Aluminum at the indium position adjacent to nitrogen at the oxygen position (AlIn–NO) in bixbyite indium sesquioxide (Ia-3, cubic) (charge 0, spin 1/2, on the In site with 6 O at a mean 2.18 Å, about C1 symmetry, nucleus: In with 5 O at 2.14 to 2.29 Å and 1 N at 2.22 Å, 2.22 Å from the atom with the most spin) was studied in HSE06 (remark: the isotropic part lacks core polarization), where its smallest-magnitude principal value of the ¹¹⁵In hyperfine tensor equals -174 MHz, its principal ¹¹⁵In hyperfine coupling constant of intermediate magnitude equals -178 MHz and its principal ¹¹⁵In hyperfine coupling constant of largest magnitude equals -187 MHz. Ga on P's site in zinc-blende InP (F-43m) (charge 0, spin 1, about C3v symmetry, nucleus: In with 4 P at 2.56 Å, 6.46 Å from the atom with the most spin, mean of 6 alike) was studied in HSE06 (remark: the ground state is unsure; the isotropic part lacks core polarization), where its smallest-magnitude principal value of the ¹¹⁵In hyperfine tensor equals 15.3 MHz, its principal ¹¹⁵In hyperfine coupling constant of intermediate magnitude equals 15.9 MHz and its principal ¹¹⁵In hyperfine coupling constant of largest magnitude equals 26.9 MHz. Indium at the hafnium position adjacent to nitrogen at the oxygen position (InHf–NO) in baddeleyite-type hafnium dioxide (charge -1, spin 1/2, on the O site with 3 Hf at a mean 2.08 Å, about C1 symmetry, nucleus: In with 1 N at 2.11 Å and 5 O at 2.11 to 2.26 Å, part of the defect, 2.11 Å from the atom with the most spin) was studied in HSE06 (remark: this charge is never the stable one; the isotropic part lacks core polarization), where its smallest-magnitude principal value of the ¹¹⁵In hyperfine tensor equals -212 MHz, its principal ¹¹⁵In hyperfine coupling constant of intermediate magnitude equals -222 MHz and its principal ¹¹⁵In hyperfine coupling constant of largest magnitude equals -227 MHz.